{"compound": "amorphous InGaZnO4 quenched at 3 K/ps", "system": "O atom (bonded to 2 In and 1 Ga; 2.90 Å from the defect) at interstitial H (charge -1; as H on metal; nearest metals In at 1.9 Å, Zn at 1.9 Å, Zn at 2.5 Å, In at 3.2 Å and In at 3.3 Å)", "method": "r²SCAN", "remark": "not checked against measurements; a learned potential made the glass; usually not the lowest form at this charge; includes a lasting rearrangement of the glass; without the cell's charged background, about 0.2 eV higher per unit of positive charge; with the core hole its sign may differ", "initial-state oxygen 1s core-electron binding energy minus its mean value in the film without defects [eV]": 0.27, "O 1s binding energy shift in the initial-state approximation, relative to the same atom without the defect [eV]": -0.03}